Crystal	System	Functional	Remark	Isotropic ¹⁷O hyperfine coupling [MHz]	Principal ¹⁷O hyperfine value (smallest in size) [MHz]	Principal ¹⁷O hyperfine value (middle in size) [MHz]	Principal ¹⁷O hyperfine value (largest in size) [MHz]
a-InGaZnO$_{4}$ at a low density of 5.53 g/cm³	O atom (neighbours Ga at 2.01 Å (which has 4 O), In at 2.08 Å (3 O), In at 2.16 Å (5 O), In at 2.16 Å (5 O); 4.01 Å from the defect) at an O vacancy holding one H (charge 0; as H on metal; the missing O was bonded to 2 In, 1 Ga and 1 Zn; nearest metals Ga at 1.8 Å, In at 2.0 Å, In at 2.5 Å, Zn at 2.6 Å and In at 3.2 Å)	HSE06 on r2SCAN geometries	not checked against measurements; a learned potential made the glass; this form is never the stable one in HSE06	-64.6	-50.2	-50.5	-93.0